Computed values

r²SCAN predicts that scheelite-type CaMoO4 (I41/a) has an E_f of -2.75 eV/atom. Measurements on it find a formation enthalpy of -1541.4 kJ/mol (single crystal, 298 K).
r²SCAN gives ZrMoP (P4/nmm) an E_f of -0.74 eV/atom.